Simulation summary

compound  space group  system  functional  remark  isotropic ⁹¹Zr hyperfine coupling a [MHz]
monoclinic ZrO2  P21/c  Ge on Zr's site next to interstitial F, charge 0, spin 1/2, about C1 symmetry, nucleus: Zr with 7 O at 2.08 to 2.36 Å and 1 F at 2.15 Å, 2.21 Å from the atom with the most spin  DD-PBE0 on HSE06 geometries  a lower, rearranged state exists; the isotropic part is numerically unsure by about 3 MHz; the isotropic part lacks core polarization  12.2